{"formula": "gas-phase dissociative ionization e⁻ + tBuCl → tBu⁺ + Cl + 2 e⁻", "case": "parent molecule: tert-butyl chloride", "xc": "ωB97M-V//ωB97X-D3(BJ)", "thermodynamic threshold energy at 0 K [eV]": 10.22}
{"formula": "gas-phase ion-pair formation e⁻ + SiMeBr3 → SiMeBr2⁺ + Br⁻ + e⁻", "xc": "r2SCAN-D4//ωB97X-D3(BJ)", "remark": "not checked against measurements", "thermodynamic threshold energy at 0 K [eV]": 7.77}